{"compound": "BaCa2SrTaNbO9", "space_group": "P3m1", "method": "HSE06", "remark": "doubtful: it includes the strain energy of another functional's geometry", "formation energy referenced to the P3m1 phases of Ba3SrTaNbO9 and Ca3SrTaNbO9 [meV per atom]": 6.122}